Calculated properties

NH2 adsorbed on Ru/Si-terminated CsCl-type RuSi(110) / rev-vdW-DF2 (remark: this method missed its lab check) / ΔE_f [NH3(g)/H2(g) reference] -0.31 eV
the gas-phase dissociation SeHPh → SeH + Ph / r²SCAN-D4//ωB97X-D3(BJ) (remark: not checked against measurements) / energy required to break the bond at T = 0 K 3.02 eV
step HCOOH* + O* → HCOO* + OH* on Mo(110) with a preadsorbed O coverage of 10.7 nm⁻², periodic surface cell of 1.12 square nanometres / r²SCAN+rVV10//rev-vdW-DF2 (remark: the same calculation in rev-vdW-DF2 missed its lab check on clean surfaces' barriers; the layer has a lower arrangement that the search missed) / reverse reaction barrier with respect to separately adsorbed products 0.96 eV / change in transition-state energy from the clean surface, with both energies relative to the gas 1.16 eV
bond scission in CH2CHC* yielding CHCHC* + H* on Si-terminated TiSi(210) (axes chosen so that b < c < a) / harmonic transition-state theory on r²SCAN+rVV10//rev-vdW-DF2 (remark: the same calculation in rev-vdW-DF2 missed its lab check on barriers) / log10 of the forward rate coefficient in s⁻¹ at 200 °C 4.2 / log10 of the forward rate coefficient in s⁻¹ at 300 °C 5.7 / log10 of the forward rate coefficient in s⁻¹ at 400 °C 6.7 / log10 of the reverse rate constant in s⁻¹ at 300 °C, per site at unit coverages 6.1
amorphous InGaO_x (In/Ga = 1/5), O atom (bonded to 1 In and 2 Ga at 1.88 to 2.13 Å) (the higher in coupling of 2 such), quenched structure 2, no defects / r²SCAN with semicore states (remark: such values missed their lab check; a learned potential made the glass) / nuclear quadrupole coupling constant C_Q of ¹⁷O 6.40 MHz
reaction Ti(N(CH3)2)2Cl2(g) + Al(CH3)3(g) + 3/2 H2(g) → TiAl(s) + 2 CH3NCH2(g) + 3 CH4(g) + 2 HCl(g) / RPBE//rev-vdW-DF2 (remark: this method missed its lab check, putting depositions too far uphill) / ZPE-uncorrected reaction energy (electronic energies only) 2.69 eV / ΔG_rxn (200 °C, each gas at 1 bar) 0.62 eV / ΔG_rxn (300 °C, each gas at 1 bar) 0.21 eV / ΔG_rxn (400 °C, each gas at 1 bar) -0.19 eV
the aqueous oxidation of the Si-H bond of Si(SiH3)(CH3)(OH)-H (a cluster model of silicon with carbon) by H2O2, 3 further explicit waters, etchant at 1 mol/L, an alternative to the lowest path found, one-step oxidation / r²SCAN-D4/SMD//B3LYP-D4 (remark: this method missed its lab check) / ΔG‡ at 25 °C (maximum rise in G from the reactants or any prior minimum) 83.3 kJ mol⁻¹
a free-standing (10-10) film of 12 cation layers cut from α (corundum, R-3c) Al2O3, indexed on a 4.8 × 4.8 × 13.0 Å cell, with 9 H2O taken up on each face per 62 Å² cell / r²SCAN+rVV10 (remark: not checked against measurements) / average M–OH bond length for surface OH coordinated to 3 cations 1.96 Å / mean Bader charge of surface μ_3-OH -0.86 e / average Bader charge of surface H2O not bonded to any cation -0.01 e / mean metal–ligand bond length of surface H2O species attached to 1 metal centre 1.90 Å / average Bader charge per surface H2O with 1 cation neighbor -0.08 e
amorphous Ta2O5 surface bearing 4.7 OH groups per nm², H2 adsorbed on a full inhibitor layer of aniline (bound by aniline + OH* → C6H6N* + H2O; 3.9 per nm²), 1.27 nm² periodic slab model / r²SCAN+rVV10 (remark: one patch of a glass that a learned potential made; the slab has a lower form) / nearest-neighbor distance from the molecule's H to surface Ta 3.27 Å / net Bader charge on the adsorbed molecule 0.00 e
NEt3 adsorbed on β-Si3N4(0001) with 6.0 NH2 and 6.0 NH per nm², intact molecule, surface coverage 0.67 nm^-2 / rev-vdW-DF2//r²SCAN+rVV10 (remark: not checked against measurements) / adsorption energy, negative when adsorption is favourable -0.47 eV
low-density a-InGaZnO4 (ρ = 5.24 g/cm³), Zn atom (bonded to 4 O at 1.89 to 2.11 Å), quenched structure 6, no defects / LAK on r²SCAN geometries (remark: such values missed their lab check; a learned potential made the glass; the sign means little, as η is near 1) / zinc-67 quadrupolar coupling C_Q 27.7 MHz
Ni in Fm-3m, Cu migration by the vacancy mechanism, path: the lowest for long-range travel, on Ni's site, paired with a vacancy of Ni / PBEsol (remark: a rival form or path lies close; the same calculation in RPBE missed its lab check) / lowest principal value of the elastic dipole difference, saddle point minus orientation-averaged ground state (positive = expansive) -1.0 eV / intermediate principal value of the saddle-point elastic dipole tensor relative to the orientation-averaged ground state (positive = expansive) -0.2 eV / ΔP_max, largest principal elastic dipole of the transition state after subtracting the orientation-averaged ground-state dipole (positive for dilatation of the crystal) 8.1 eV
SiO2(101) (α-cristobalite, single SiOH: 4.9 nm⁻²), C atom (in C2H6GaO; bonded to 3 H and C) of the adsorbed product of the step O-GaEt2* + H2O → O-GaEt(OH)* + C2H6 (earlier: GaEt3 binds at O-H and loses Et as C2H6), adsorbate coverage of 0.61 per nm² / HSE06 ΔSCF on r²SCAN+rVV10 geometries (remark: not checked against measurements; the product may have lower forms) / C 1s core-level shift with respect to C bound to 3 H and one C in gas-phase triethylgallium -0.08 eV
thermal ALD of rhodium films on Rh(111) from the β-diketonate precursor Rh(acac)(CO)2 with Si2H6 as the second reactant, doses: 10 Pa for 2 s then 100 Pa for 10 s, with 5 s purges, acac: acetylacetonate / a mean-field microkinetic model on r²SCAN+rVV10//rev-vdW-DF2 (worse than guessing on published processes) (remark: this model missed its lab check; the model has no sink for the precursor's carbon, so any that stays limits growth; saturation is unsure, as dense layers rebuild the surface; the slab's lower magnetic state isn't used; unlimited, CVD-like growth from an endless supply of gas, with solid SiC favoured) / net Rh GPC at 400 °C 14 atoms/nm²
monoclinic ZrO2(-111), hydroxylated (4.5 bridging OH per nm²), bis(ethylcyclopentadienyl)ruthenium adsorbed on a full inhibitor layer of 3-hexyne (bound by hexyne + H* → C6H11*; 3.0 per nm²), 1.33 nm² periodic slab model / rev-vdW-DF2//r²SCAN+rVV10 (remark: not checked against measurements) / molecular ΔE_ads (negative for binding) -0.65 eV
the reaction CH3N* → CH2N* + H* on Si-terminated hexagonal MoSi2(10-11) / harmonic transition-state theory on RPBE//rev-vdW-DF2 / log10 of the forward rate coefficient in s⁻¹ at 200 °C 4.3 / log10 of the forward rate coefficient in s⁻¹ at 300 °C 5.8 / log10 of the forward rate coefficient in s⁻¹ at 400 °C 6.8 / log10 of the reverse rate constant in s⁻¹ at 300 °C, per site at unit coverages 10.0